First-principles data

r2SCAN gives a regular Si-Si bond near the interface of SiO2 on Si0.75Ge0.25(001) strained to Si (1.6 Å into the Si0.75Ge0.25 from interface 1, at a site bonded to 1 O + 3 Si) (remark: one site in one model; shallow levels aren't counted) a lowest-energy charge state over the entire Si0.75Ge0.25 bandgap of 0.00 e.